Formula, Case, Method, Remark, Adsorption energy before reaction (negative if bound) [eV]
otherwise H-covered Si(001)-2×1 with rebonded SB steps, "reaction GeCl2(g) → GeCl2* (addition to dangling bonds; the Ge atom bridges the two sites) at the two atoms of the upper terrace's last dimer (bare Si and bare Si), 4.73 nm² cell", HSE06-D3(BJ)//r2SCAN+rVV10 with a ωB97M-V cluster correction, not checked against measurements; one of the step's bonds has already formed, -1.37